Simulation summary

Compound & Case & Method & Remark & Optical permittivity along a & Optical permittivity along b & Optical permittivity along c \\
\hline
a (001) superlattice of anatase TiO2 and SiO2 & 2 and 1 cation planes in turn, stress-free, space group C2/c, the ideal anatase cell's axes a ≤ b & LDA & the same calculation in PBEsol on the r2SCAN+rVV10 structure missed its lab check & 5.51 & 5.51 & 5.40 \\
rutile TiO2 with 2 Al for Ti and 1 Mo for Ti in 16 formula units & lowest arrangement found, stress-free, space group Cm, the ideal rutile cell's axes a ≤ b & PBEsol on r²SCAN+rVV10 geometries & this method missed its lab check & 6.80 & 6.80 & 8.04 \\
perovskite SrHfO3 with 2 Bi for Sr and 1 Sr vacancy in 8 formula units & lowest arrangement found, stress-free, space group Pm, pseudocubic axes a ≤ b ≤ c & LDA & the same calculation in PBEsol on the r2SCAN+rVV10 structure missed its lab check & 4.94 & 4.67 & 4.82 \\
Ruddlesden-Popper-type Sr$_5$Hf$_4$O$_{13}$ & Cmc21, zero stress, ideal RP cell axes, a ≤ b & PBEsol & the same calculation in PBEsol on the r2SCAN+rVV10 structure missed its lab check & 4.32 & 4.32 & 4.28 \\
perovskite SrHfO3 with 1 La for Sr and 1 Li for Sr in 8 formula units & lowest arrangement found, stress-free, space group Pm, pseudocubic axes a ≤ b ≤ c & PBEsol & the same calculation in PBEsol on the r2SCAN+rVV10 structure missed its lab check & 4.47 & 4.44 & 4.45 \\
SrHfO$_3$ perovskite (2 Er_Hf + 1 O vacancy per 8 f.u.) & cell relaxed to zero stress, most favorable configuration found, in space group Pm, pseudocubic coordinate system with a ≤ b ≤ c & PBEsol on r²SCAN+rVV10 geometries & this method missed its lab check & 4.36 & 4.31 & 4.31 \\
anatase TiO$_2$ co-doped with 1 B and 1 Ta on Ti sites per 16 formula units & stress-free P1 structure, lowest-energy arrangement identified, parent anatase axes, a ≤ b & PBEsol & the same calculation in PBEsol on the r2SCAN+rVV10 structure missed its lab check & 6.32 & 6.49 & 5.93 \\
rutile TiO2 with 1 Sc for Ti and 1 V for Ti in 16 formula units & lowest arrangement found, stress-free, space group Cm, the ideal rutile cell's axes a ≤ b & PBEsol & the same calculation in PBEsol on the r2SCAN+rVV10 structure missed its lab check & 7.12 & 7.12 & 8.45 \\
Pb/F co-substituted rutile TiO$_2$ (1 Ti-site Pb and 2 O-site F per 16 f.u.) & lowest-energy arrangement identified, zero stress, space group C2, ideal rutile cell setting with a ≤ b & PBEsol & the same calculation in PBEsol on the r2SCAN+rVV10 structure missed its lab check; the rutile cell can't hold a distortion that may lower it; the gap is narrow, which makes responses unsure & 6.99 & 6.99 & 8.29 \\
SrTiO$_3$/SrHfO$_3$ superlattice (perovskite structure, (110) orientation) & stress-free P21 phase, 3 cation planes alternating with 1, pseudocubic frame with a ≤ b & PBEsol & the same calculation in PBEsol on the r2SCAN+rVV10 structure missed its lab check & 5.60 & 5.66 & 5.26 \\
BaZrO$_3$ perovskite (1 Al replacing Zr, 1 H interstitial, 8-f.u. cell) & most stable configuration found, fully relaxed, P1 symmetry, pseudocubic a ≤ b ≤ c & LDA & the same calculation in PBEsol on the r2SCAN+rVV10 structure missed its lab check & 4.82 & 4.83 & 4.79 \\
B1 CaO with 4 substitutional Sr on the Ca sublattice per 16-formula-unit supercell & one quasi-random cell, stress-free, space group Fmm2, pseudocubic axes a ≤ b ≤ c & PBEsol & the same calculation in PBEsol on the r2SCAN+rVV10 structure missed its lab check & 3.87 & 3.87 & 3.87 \\
perovskite SrZrO3 with 1 Zn for Zr and 2 Ta for Zr in 8 formula units & lowest arrangement found, stress-free, space group P-1, pseudocubic axes a ≤ b ≤ c & PBEsol on r²SCAN+rVV10 geometries & this method missed its lab check & 4.71 & 4.69 & 4.70 \\
a (001) superlattice of anatase TiO2 and SiO2 & 5 and 1 cation planes in turn, stress-free, space group I-4m2, the ideal anatase cell's axes a ≤ b & PBEsol & the same calculation in PBEsol on the r2SCAN+rVV10 structure missed its lab check; functionals give different space groups & 6.21 & 6.21 & 5.82 \\
a (111) superlattice of perovskite BaTiO3 and BaSnO3 & 3 and 1 cation planes in turn, stress-free, space group C2, pseudocubic axes a ≤ b ≤ c & PBEsol on r²SCAN+rVV10 geometries & this method missed its lab check & 5.88 & 5.74 & 5.74 \\
RP-phase Sr$_5$Ti$_4$O$_{13}$ with 2 Ba_Sr per 2 f.u. & lowest arrangement found, stress-free, space group Aea2, the ideal Ruddlesden-Popper cell's axes a ≤ b & LDA & the same calculation in PBEsol on the r2SCAN+rVV10 structure missed its lab check & 5.96 & 5.96 & 5.74 \\